Computed values

reduced-density amorphous InGaZnO₄ (ρ = 4.75 g cm⁻³), O atom (bonded to 2 In and 1 Zn; 2.66 Å from the defect) at an O vacancy holding one H (charge -1; as H on metal; the missing O was bonded to 3 In; nearest metals In at 2.0 Å, In at 2.2 Å, In at 2.3 Å, Ga at 3.2 Å and Zn at 3.6 Å) | HSE06 on r2SCAN geometries (remark: such values missed their lab check; a learned potential made the glass; it may ionize in a larger cell; metals trap two of the electrons, and in HSE06 such forms are almost never as stable as charge +1) | C_Q(¹⁷O) 4.63 MHz